Formula	Space group	Case	Functional	Result
TiTa₂W₈	-	(001)-cut slab, slab thickness of about 14 Å, indexed in the ordered cell, W atoms nearest the surface replaced with Nb	DFT (PBEsol)	average nearest-neighbour interatomic distance 2.696 angstrom; thickness d from the bottommost to the topmost atom 12.80 angstrom; distance from a substituent to the closest unsubstituted atom of the slab 2.626 angstrom
(110) Cs₂OsCl₆ surface	Fm-3m	t_film = 10.8 Å	DFT (r2SCAN)	average nearest-neighbour interatomic distance 2.619 angstrom; slab thickness between the outermost nuclei 10.55 angstrom; minimum nearest-neighbour distance 2.322 angstrom
(001) SrAgBi surface	P4/nmm	t_film = 22.5 Å	DFT (r2SCAN)	average nearest-neighbour interatomic distance 3.135 angstrom; slab thickness between the outermost nuclei 19.62 angstrom; minimum nearest-neighbour distance 3.032 angstrom
GaAlNP	P3m1	(11-20) surface, 5.2 Å film	DFT (PBEsol)	average nearest-neighbour interatomic distance 1.974 angstrom; slab thickness between the outermost nuclei 4.315 angstrom; minimum nearest-neighbour distance 1.803 angstrom
(110) zinc-blende AlAs surface	-	t_film = 8.0 Å	DFT (r2SCAN)	average nearest-neighbour interatomic distance 2.429 angstrom; slab thickness between the outermost nuclei 6.477 angstrom; minimum nearest-neighbour distance 2.419 angstrom
(110) ZnV₂O₆ surface	Amm2	t_film = 3.7 Å	DFT (PBEsol)	average nearest-neighbour interatomic distance 1.694 angstrom; slab thickness between the outermost nuclei 2.349 angstrom; minimum nearest-neighbour distance 1.588 angstrom
(10-11) Pt₂Ag₃ surface	R-3m	t_film = 4.8 Å	DFT (r2SCAN)	average nearest-neighbour interatomic distance 2.691 angstrom; slab thickness between the outermost nuclei 3.924 angstrom; minimum nearest-neighbour distance 2.634 angstrom
(110) WRu₂Ga surface	P4/mmm	t_film = 8.4 Å	DFT (r2SCAN)	average nearest-neighbour interatomic distance 2.557 angstrom; slab thickness between the outermost nuclei 6.996 angstrom; minimum nearest-neighbour distance 2.520 angstrom